DFT results

Cu2InGaTe4 (102) surface (I-4) / r2SCAN / surface energy: 0.39 J/m²
Sc2SiS (10-14) surface (R-3m) / r2SCAN / surface energy: 0.77 J/m²
KEr4Ge4 (010) surface (Pnma) / r2SCAN / surface energy: 0.67 J/m²
Ca4CoNi2C5 (111) surface (C2/m) / r2SCAN+rVV10 / surface energy: 1.18 J/m²
LiCaAs (100) surface (Pnma) / r2SCAN+rVV10 / surface energy: 1.01 J/m²
Ti4GaN2 (131) surface (Cmcm) / r2SCAN / surface energy: 2.13 J/m²
alpha-dysprosium (0001) surface / r2SCAN / surface energy: 1.01 J/m²
Lu3Fe7Co2 (R-3m), (01-12) surface / r2SCAN / surface energy: 1.98 J/m²